dissociation of adsorbed HCHO into adsorbed HCO and H on C$_2$H$_5$-precovered Ru(0001) (5.9 C$_2$H$_5$ per nm²), surface cell area 1.02 nm² | harmonic transition-state theory on optB88-vdW//rev-vdW-DF2 (remark: the same calculation in rev-vdW-DF2 missed its lab check on clean surfaces' barriers; any barrier to entering the layer is left out) | log10(reaction probability per collision from the gas) at 300 °C, site blocking by the layer ignored 0.0
the reaction MoO2(acac)2* → MoO(acac)2* + O* on Mo(110) precovered with 24.0 B per nm², 1.75 nm² cell, acac: acetylacetonate | harmonic transition-state theory on RPBE//rev-vdW-DF2 (remark: the barrier may be too high, as the path starts above the reactants' lowest state; the search may have missed a lower arrangement of the layer; may be too fast, as any rise to the separated fragments isn't counted) | base-10 logarithm of the reactive sticking coefficient at 300 °C -11.4
the reaction (CH3)3CNH2* → CH3C(CH2)(CH3)NH2* + H* on Ir(111) precovered with 2.9 CH2CHCH2 per nm², 1.03 nm² cell | harmonic transition-state theory on r2SCAN+rVV10//rev-vdW-DF2 (remark: the same calculation in rev-vdW-DF2 missed its lab check on clean surfaces' barriers; any barrier to entering the layer is left out; may be too fast, as any rise to the separated fragments isn't counted) | log10(reaction probability per collision from the gas) at 300 °C, site blocking by the layer ignored -0.1
the reaction Rh(cod)(Cp)* → Rh(cyclo[CH2CH2CHCHCH2CHCHCH])(Cp)* + H* on Rh(211) precovered with 7.3 CO per nm², 1.78 nm² cell, cod: 1,5-cyclooctadiene | harmonic transition-state theory on RPBE//rev-vdW-DF2 (remark: the barrier may be far too high, as the path may not begin at the reactant's lowest pose; may be too fast, as any rise to the separated fragments isn't counted) | log10(reaction probability per collision from the gas) at 300 °C, site blocking by the layer ignored -40.3